First-principles data

[LAK on r2SCAN geometries] amorphous In-Ga oxide (In:Ga = 1:5), H on metal at an O vacancy holding one H (charge -1; with two electrons trapped on metals) (remark: such values missed their lab check, which had only other elements; a learned potential made the glass; some sites may ionize in a larger cell; some sites aren't minima in HSE06; some sites include a lasting rearrangement of the glass; most sites are probably less stable than at charge +1): size of the quadrupole coupling C_Q of ²H (mean over the 8 sites where it's bonded to 1 In and 1 Ga) = 0.075 MHz